Simulation summary

Calculations on alpha-GaN (-1.5% strain applied along the [0001] axis) with PBE+D3(BJ) yield a computed band-gap energy of 1.9 eV. As measured, unstrained GaN (wurtzite, P63mc) has a band gap of 3.4 eV (at Γ).
With HSE06@PBE, we obtain for ZrHfCl8 in P2, #3 (+2% equibiaxial strain in (100), other strain components zero) a computed band-gap energy of 5.3 eV.
Calculations on SnSiO4 in Pmma (at 3 GPa) with PBE yield a computed band-gap energy of 2.3 eV.
Calculations on Sn2S3Se in P3m1 (+1.5% biaxial strain in the (0001) plane, other dimensions held) with LDA yield a computed band-gap energy of 0.5 eV.